Formula & Symmetry & System & experiment & Method & Remark & Result \\
\hline
zinc-blende aluminum antimonide & - & ε$_{biax}$ = +4.5% in the (111) plane & unstrained AlSb (zincblende, F-43m): smallest direct gap 2.22 eV & DFT-r2SCAN & - & theoretical smallest direct gap 1.146 eV \\
PbY$_{2}$ZrO$_{6}$ & R32 & - & - & DFT-PBE & doubtful: it includes the strain energy of another functional's geometry & ΔE$_{f}$ -2.8 eV atom⁻¹ \\